r2SCAN+rVV10 predicts that HfO₂:Ti (Pca2₁, Ti on 6.25% of cation sites) (εxx = εyy = +3% referred to the polar phase's (001) plane, this phase's own lowest-energy orientation, one SQS realization, Hf₃₀Ti₂O₆₄) has a volume/cation of 34.11 Å^3 and an average in-plane stress (positive = tensile, negative = compressive) of 7.7 GPa.

r2SCAN+rVV10 predicts that cerium-doped tetragonal-phase HfO₂ (P42/nmc), doping level 6.25% of cation sites (εxx = εyy = 0% referred to the polar phase's (001) plane, this phase's own lowest-energy orientation, one SQS realization, Hf₃₀Ce₂O₆₄) has a volume/cation of 33.59 Å^3 and an average in-plane stress (positive = tensile, negative = compressive) of 0.8 GPa.

r2SCAN+rVV10 gives wurtzite Al0.83Sc0.17N with In on 8.33% of the cation sites (stress-free, one quasi-random Al36Sc8In4N48 cell, uniform polarization reversal through the layered hexagonal structure) a transition-state cell volume normalised by the number of cation sites of 21.49 Å^3, a c/a at the transition state of 1.279 and a calculated electronic band gap (at the transition state) of 2.7 eV.

r2SCAN+rVV10 gives rock salt Al0.67Sc0.33N with Hf on 18.8% of the cation sites and compensating vacancies on 6.25% of the cation sites (stress-free, one quasi-random Al20Sc16Hf9N48 cell) a volume/cation of 20.36 Å^3.